Calculations on neutral interstitial carbon in Zr₄FeGa (P4/mcc, no. 124) (24-atom cell) with r2SCAN meta-GGA yield an electronic DOS in a window of about ±0.4 eV centered on the Fermi energy of 1.025 states/eV per atom.

Calculations on Sr₄IrRuO₈ (Cmmm, no. 65) with BLYP yield an electronic DOS in a window of about ±0.4 eV centered on the Fermi energy of 0.380 states/eV per atom, an electron spin polarization in an energy window around EF of -7.73 % and a maximum site-projected spin moment of 1.183 μ_B.

Calculations on SrAgAlGa5 (P4mm) with r2SCAN+SOC yield an electronic DOS in a window of about ±0.4 eV centered on the Fermi energy of 0.270 states/eV per atom.

With HISS, we obtain for ScZnGa₅ (P4/mmm, no. 123) an electronic DOS in a window of about ±0.4 eV centered on the Fermi energy of 0.280 states/eV per atom.

Calculations on PdPtSi₂ (Pmn2₁, no. 31) with HISS yield an electronic DOS in a window of about ±0.4 eV centered on the Fermi energy of 0.189 states/eV per atom and a formation energy referenced to the Pnma phases of PtSi and PdSi of -9.819 meV per atom.

Calculations on Ga substituting for Mn in YCuMnTe3 (Cmcm) (1 in 6) with DFT-LDA yield an electronic DOS in a window of about ±0.4 eV centered on the Fermi energy of 0.253 states/eV per atom, an electron spin polarization in an energy window around EF of 34.31 %, a net μ_spin per cell of 23.88 μ_B and a maximum site-projected spin moment of 4.469 μ_B.

Calculations on ScTiO (P4/nmm, no. 129) with v2-sregTM yield an electronic DOS in a window of about ±0.4 eV centered on the Fermi energy of 0.815 states/eV per atom.

Calculations on neutral interstitial boron in HfPdZn₄ (P6/mmm, no. 191) (36-atom cell) with HSE06 hybrid DFT yield an electronic DOS in a window of about ±0.4 eV centered on the Fermi energy of 0.244 states/eV per atom.

Calculations on a neutral yttrium vacancy in Y₂AgAl₈ (P4/mmm, no. 123) (33-atom cell) with mBEEF yield an electronic DOS in a window of about ±0.4 eV centered on the Fermi energy of 0.312 states/eV per atom.

Calculations on Sr₄PtAg (P4/mmm, no. 123) with r2SCAN meta-GGA yield an electronic DOS in a window of about ±0.4 eV centered on the Fermi energy of 0.647 states/eV per atom.

With DFT (PBEsol), we obtain for a neutral tantalum-on-molybdenum antisite in Ta₂MoSi₂C₅ (P3m1, no. 156) (40-atom cell) an electronic DOS in a window of about ±0.4 eV centered on the Fermi energy of 0.417 states/eV per atom.

Calculations on CdMo11Ir4 (I41/amd) (far pair) with r2SCAN meta-GGA yield an electronic DOS in a window of about ±0.4 eV centered on the Fermi energy of 1.010 states/eV per atom.

Calculations on Cr substituting for Fe in CaFeNiSi2 (I-4m2) (1 in 5) with DFT (PBEsol) yield an electronic DOS in a window of about ±0.4 eV centered on the Fermi energy of 0.568 states/eV per atom, an electron spin polarization in an energy window around EF of 0.48 %, a net μ_spin per cell of 1.523 μ_B and a maximum site-projected spin moment of 1.626 μ_B.

With r2SCAN meta-GGA, we obtain for ScRu₂P₂ (I4/mmm, no. 139) an electronic DOS in a window of about ±0.4 eV centered on the Fermi energy of 0.360 states/eV per atom.

Calculations on copper on the palladium site in RuPt₆Pd (P4/mmm, no. 123) (1 in 4) with HSE06 hybrid DFT yield an electronic DOS in a window of about ±0.4 eV centered on the Fermi energy of 0.947 states/eV per atom.

Calculations on a neutral selenium vacancy (site 1 of 2) in Y₄ZnSe₃ (I4/mmm, no. 139) (32-atom cell) with DFT (PBEsol) yield an electronic DOS in a window of about ±0.4 eV centered on the Fermi energy of 0.541 states/eV per atom.